Simulation summary

Crystal & System & Method & Remark & Initial-state ⟨EB(defect) − EB(no defect)⟩ for the O 1s level of the same atoms [eV] \\
\hline
amorphous InGaZnO4 with a low mass density of 4.75 g cm⁻³ & 9 O atoms (those within 4 Å of the defect) at an O vacancy (charge +2; the missing O was bonded to 1 In and 2 Zn; nearest metals In at 2.3 Å, Zn at 2.5 Å, Zn at 2.8 Å, Ga at 3.2 Å and Ga at 3.4 Å) & r2SCAN meta-GGA & not checked against measurements; a learned potential made the glass; without the cell's charged background, about 0.2 eV higher per unit of positive charge & 0.68 \\
a-In–Ga–Zn–O with cation ratio In:Ga:Zn = 2:1:1 & 11 O atoms (those within 4 Å of the defect) at an O vacancy (charge +2; the missing O was bonded to 3 In and 1 Zn; nearest metals In at 2.4 Å, Zn at 2.5 Å, In at 2.6 Å, In at 2.6 Å and In at 3.4 Å) & r2SCAN meta-GGA & not checked against measurements; a learned potential made the glass; without the cell's charged background, about 0.2 eV higher per unit of positive charge & 0.13 \\
amorphous In2O3 & 12 O atoms (those within 4 Å of the defect) at an O vacancy (charge +2; the missing O was bonded to 3 In; nearest metals In at 2.1 Å, In at 2.5 Å, In at 3.3 Å, In at 3.4 Å and In at 3.5 Å) & r2SCAN meta-GGA & not checked against measurements; a learned potential made the glass; includes a lasting rearrangement of the glass; without the cell's charged background, about 0.2 eV higher per unit of positive charge & 0.24 \\
a-In–Ga–Zn–O with cation ratio In:Ga:Zn = 1:1:2 & 12 non-hydroxyl O atoms (those within 4 Å of the defect) at interstitial H (charge -1; as a hydroxyl; nearest metals Ga at 2.3 Å, Zn at 2.4 Å, Zn at 2.5 Å, Ga at 2.6 Å and In at 2.8 Å) & r2SCAN meta-GGA & not checked against measurements; a learned potential made the glass; metals trap two of the electrons, and in HSE06 such forms are almost never as stable as charge +1; includes a lasting rearrangement of the glass; without the cell's charged background, about 0.2 eV higher per unit of positive charge & -0.05 \\